non-crystalline In-Ga oxide of metal composition In:Ga = 1:5, Ga atom (bonded to 4 O; 3.11 Å from the defect) at interstitial H (charge +1; as a hydroxyl; nearest metals Ga at 2.5 Å, Ga at 2.6 Å, In at 2.8 Å, Ga at 2.8 Å and Ga at 2.8 Å) by r²SCAN (remark: not checked against measurements; a learned potential made the glass; includes a lasting rearrangement of the glass; without the cell's charged background, about 0.2 eV higher per unit of positive charge; with the core hole its sign may differ) → initial-state contribution to the Ga 1s binding energy shift from the average over Ga atoms in the defect-free film 0.20 eV, Ga 1s binding energy shift in the initial-state approximation, relative to the same atom without the defect 0.17 eV
InGaZnO4, recoiling O atom, layered, Ga/Zn-ordered structure, axes b < a < c, bonded to 2 Ga and 2 Zn, 182-atom cell at 0 K, kicked about 3° off the line of one of its bonds, away from that neighbour, 62° from pointing at a bonded neighbour, 102° from the c axis, on a line that passes 1.0 Å from the O atom 4.2 Å ahead, one trajectory after a recoil of 15.7 eV by RPBE on r2SCAN geometries (remark: not checked against measurements; may be off, as a trajectory didn't conserve energy well; may depend on the k-points and the cell's size) → highest potential energy of any trajectory frame, referenced to the ideal crystal 11.13 eV
hydroxylated wz-ZnO ((10-10)) with surface densities of 3.0 terminal OH, 3.0 bridging OH and 3.0 H2O per nm², reaction O-H* + Zr(NMe2)4 → O-Zr(NMe2)3* + HNMe2 (first ligand exchange), 1.34 nm² supercell by rev-vdW-DF2//r2SCAN+rVV10 (remark: r2SCAN+rVV10 missed its lab check on barriers; a barrierless path may exist; a higher saddle may lie on the way; a lower path may exist; the saddle covers only a later part of the step; the saddle covers only part of the step) → activation energy of the reverse reaction starting from the adsorbed products 0.21 eV
Si28B6P4O75 model of BPSG with three B and two P for every 14 Si, reaction B-O + CH3OH → B-OCH3 + H-O of one molecule with one B-O bond, one typical 1.36 Å bond, attacked B coordination: 3 O, leaving O coordination: 1 B + 1 Si, angle at leaving O: 124°, molecule adjacent, before reaction by r2SCAN+rVV10 (remark: the glass is a bond-switching model) → Bader charge on the attacked B atom 2.43 e, QTAIM charge of the leaving O atom -1.62 e, Bader charge on the O atom of the molecule -1.18 e, q_Bader(transferred H) 0.62 e
NiAl (No. 221), adsorbed Cl* on the (110) facet, (5 4 -1) vicinal slab (unreconstructed, steps ∥ [1-11], terrace width 10.5 Å), mid-terrace Cl, one Cl per 9.9 Å step length, bonds: 1×Al (terrace), 2×Ni (terrace) by GGA-PBEsol (remark: converged only to about 0.04 eV) → ΔΦ vs. clean surface, minimum of 2 distinct values -0.07 eV, ΔWF from the clean surface, higher of its 2 distinct values -0.04 eV
interstitial H near the interface of amorphous Al2O3 on SnO(001), 0.4 Å from interface 1 in a-Al2O3, bonded to 1 O for q = +1 and to 1 Sn for q = -1 by HSE06+D3(BJ) (remark: one site in one model; its depth differs with its charge) → total spin magnetisation in charge state -1 0.00 Bohr magnetons, nearest-neighbour distance of the H atom (H–Sn), q = -1 1.857 Å, IAO partial charge on H (charge state -1) -0.24 e
the reaction N2H4* → 2 NH2* on Ru(10-15) precovered with 2.4 Me-amd per nm², 1.69 nm² cell, Me-amd: N,N'-dimethylacetamidinate by r2SCAN+rVV10//rev-vdW-DF2 (remark: the same calculation in rev-vdW-DF2 missed its lab check on clean surfaces' barriers; any barrier to entering the layer is left out) → transition-state energy referenced to the vapour-phase reactant -1.18 eV
HCN on Si-terminated tetragonal WSi2(112) in the presence of preadsorbed nitrogen (12.1 × 10¹⁴ atoms/cm²), supercell area of 1.24 nm² by optB88-vdW//rev-vdW-DF2 (remark: the same calculation in rev-vdW-DF2 missed its lab check on clean surfaces; the surface itself rearranges; the layer rearranges into a lower form than its reference; the layer has a lower arrangement that the search missed; may include a further rebuilding of the surface) → ΔE_ads (negative for stable adsorption) -2.13 eV
AlN (No. 186), O interstitial at a threading edge dislocation, Burgers vector 1/3⟨11-20⟩, line along [0001], glide plane (1-100), core structure: 4 ring, one defect per 10.0 Å of line by HSE06 on r2SCAN geometries (remark: not checked against measurements) → ground-state charge of the core-segregated defect with EF at the middle of the band gap -1 e, ground-state charge of the defect in bulk material away from the dislocation, EF at the middle of the band gap 0.00 e, (+1/-1) transition level above the bulk valence band maximum for the defect at the dislocation core 2.29 eV, charge transition level ε(+3/+2) in the bulk, relative to the VBM 0.32 eV, charge transition level ε(+2/0) in the bulk, relative to the VBM 1.78 eV, charge transition level ε(0/-2) in the bulk, relative to the VBM 3.32 eV
reaction Al(CH3)2Cl* → Al(CH3)2* + Cl* on Al-terminated θ-CuAl2(001) precovered with 1.1 iPr-amd per nm², 1.83 nm² cell, iPr-amd: N,N'-diisopropylacetamidinate by rev-vdW-DF2 (remark: this method missed its lab check on clean surfaces' barriers; the clean surface's cell may differ in width) → change in apparent activation energy relative to the clean surface, both measured from the gas phase -0.20 eV
baddeleyite-type HfO2, lanthanum substituting for hafnium next to the copper interstitial, charge +2, atom: O with 1 Cu at 1.80 Å, 2 Hf at 2.18 to 2.25 Å and 1 La at 2.46 Å, 1.8 Å from the defect by r²SCAN → QTAIM atomic charge of O in the ground state -1.15 e, shift in the QTAIM atomic charge of O from its value in the defect-free crystal 0.15 e
BaTiO3 (No. 99), tetragonal perovskite structure, tensile loading in the [111] direction, all other stress components relaxed by GGA-PBEsol (remark: in r2SCAN the structure is unstable, or nearly so, even before it's strained) → true stress σ at a tensile strain of 10.3% 13.6 GPa, true stress σ at a tensile strain of 10.6% 13.4 GPa, true stress σ at a tensile strain of 10.9% 13.3 GPa, true stress σ at a tensile strain of 11.2% 13.5 GPa, true stress σ at a tensile strain of 12.5% 13.6 GPa, true stress σ at a tensile strain of 12.8% 13.6 GPa
extra hydrogen atom in an interstitial position near the boundary between Al2O3 (amorphous) and MoS2 (monolayer), 2.4 Å from interface 1 in a-Al2O3, bonded to 1 O for q = +1 and to 1 H for q = -1 by HSE06+D3(BJ) (remark: one site in one model; the defect moves or rebonds away from this site; its depth differs with its charge; this method missed its lab check) → effective U for charge state 0 -3.29 eV
fluorinated monoclinic ZrO2(-111), with 18.0 F per nm², reaction Zr* + 4 F* + 2 Ga(NMe2)3(g) → Zr vacancy + ZrF2(NMe2)2(g) + 2 GaF(NMe2)2(g) at a top Zr atom (originally bonded to 6 F; already out on the surface, 6.4 Å from its lattice site), in a rebuilt form of the surface, 1.33 nm² cell by ωB97M-V//r2SCAN+rVV10 (remark: r2SCAN+rVV10 missed its lab check on which materials etch; the surface has many rebuilt forms, and lower ones may exist; the surface is metastable, as it has a lower form) → overall reaction energy per atom removed 3.48 eV
β-Si3N4(0001) terminated with 6.0 NH2 and 6.0 NH groups per nm², reaction N-H* + Mg(EtCp)2 → N-Mg(EtCp)* + EtCpH (first ligand exchange), cell area 1.50 nm² by transition-state theory on HSE06-D3(BJ)//r2SCAN+rVV10 (remark: r2SCAN+rVV10 missed its lab check on barriers) → base-10 log of the elementary-step rate constant, in s⁻¹, from the adsorbed initial state at 100 °C -4.4, base-10 log of the elementary-step rate constant, in s⁻¹, from the adsorbed initial state at 200 °C -0.8, base-10 log of the elementary-step rate constant, in s⁻¹, from the adsorbed initial state at 300 °C 1.5, base-10 log of the elementary-step rate constant, in s⁻¹, from the adsorbed initial state at 400 °C 3.1
one V atom on free-standing monolayer 1T-TiS2 with two S vacancies, one in each face and as close as they can be by r2SCAN+rVV10 (remark: this method missed its lab check; the empty opening is metastable) → saddle-point energy for permeation relative to the free atom -3.12 eV, saddle-point energy for V permeation through the sheet, relative to bulk V 1.79 eV, relative energy of the pass-through transition state (zero: adatom on pristine sheet) 1.58 eV